## MgVO3 in R-3, no spin
HSE06 results
DOS within ~0.4 eV of EF: 0.427 states/eV per atom
total energy referenced to the ferromagnetically initialised calculation: 1011 meV per V atom

## Y5ScNi2Zn4 in C2/m, +3% biaxial strain in the (001) plane, other dimensions held
HSE06 results
DOS within ~0.4 eV of EF: 0.550 states/eV per atom
strain energy: 17.90 meV per atom
direction-averaged in-plane stress σip (positive for tension): 4.247 GPa

## L12 Ni3In, no spin
PBEsol results
DOS within ~0.4 eV of EF: 1.300 states/eV per atom
E − E(FM start): 4.93 meV per Ni atom

## BaBi4O6Br2 in I4/mmm
r²SCAN results
DOS within ~0.4 eV of EF: 0.155 states/eV per atom